Q: What does r²SCAN+rVV10 give for the reaction O-SiH2I* + H2O2 → O-SiHI(OH)* + H2O (oxidant's insertion; following O-H* + SiH2I2 → O-SiH2I* + HI; the grafted Si is bonded to one O of the surface) on α-cristobalite SiO2(101) at a hydroxyl coverage of 4.9 nm⁻² (one OH per silanol Si) (1.63 nm² supercell) (remark: not checked against measurements; a lower path may exist; other bonds change too)?
A: The Ea (from the adsorbed state) is 0.54 eV, the ΔETS (vs. separated reactants) is -0.18 eV, the reverse energy barrier from the product state before desorption is 5.53 eV and the effective activation barrier E_eff (maximum height of any state above any preceding state, desorption included) is 1.41 eV.